{"formula": "KC", "sg": "F-43m, cubic", "xc": "PET-OMAD-S (machine-learned potential)", "energy relative to the I41/acd structure [meV/atom]": 2874}